{"formula": "rhombohedral Hf2 Ir1 Mn3", "sg": "R3̄m", "case": "(112̄0) plane strained biaxially by -2%", "xc": "optPBE-vdW", "remark": "not the ground state", "calculated electronic band gap [eV]": 0.0}
{"formula": "monoclinic Ca4 Se3 Sr2 Te3", "sg": "C2/m", "xc": "DD-r2SCANH", "calculated electronic band gap [eV]": 3.2}
{"formula": "rhombohedral B2 Ga2 P3 Sb1", "sg": "R3m", "xc": "LDA", "formation enthalpy [eV atom⁻¹]": -0.1}
{"formula": "orthorhombic Cd2 In2 S8 Zn3", "sg": "F222", "xc": "PBEsol+D3", "remark": "doubtful: it includes the strain energy of another functional's geometry", "mixing enthalpy with respect to I4̄m2 Zn₅In₂S₈ and I4̄m2 Cd₅In₂S₈ [meV atom⁻¹]": 6.415}
{"formula": "monoclinic Ir5 Rh1 Si4", "sg": "C2/m", "xc": "PBEsol", "mean atomic volume [A^3/atom]": 14}
{"formula": "tetragonal Al5 Co1 Mo1", "sg": "P4/mmm", "xc": "PBEsol", "polycrystalline transverse sound velocity [km/s]": 3.929, "θD from elastic constants [K]": 532.0}
{"formula": "Cu2CdSiS4", "sg": "Pmn21", "case": "+1.5% uniaxial strain along [010]", "xc": "PBEsol", "remark": "doubtful", "static dielectric constant ε0": 10}
{"formula": "TiNbMoZn", "sg": "P4mm", "xc": "PET-OMat-S (machine-learned potential)", "mean atomic volume [A^3/atom]": 16}